DFT results

formula  space group  case  functional  total magnetic moment per atom [Bohr magnetons per atom]
Mn3AgAl4  Pmmm  using the Mn3CuAl4 cell parameters  DFT-PBEsol  0.57
TiNiCo6  P4/mmm  P4/mmm order with 33% unlike pairs  DFT-PBEsol  1.07
VCu3  P6_3/mmc  -  mBEEF  0.00
V2Pt2S6TeSe  P1  antiferromagnetic order between adjacent (001) planes  HSE06+D3(BJ)  0.00